Computed values

* YSiHBrF3 (Pm): r2SCAN calculated Kane energy of the transition across the least direct gap 4.82 eV
* BaWO3 (Pm-3m): r²SCAN+rVV10 net magnetic moment 0.00 μB per atom